Calculated properties

* TaTi5C4Si2 in P-3m1, neutral Ta vacancy, 48-atom simulation cell: r2SCAN meta-GGA mean outward shift of the defect site's first shell of neighbours 0.063 Å, largest shift of a host atom 0.091 Å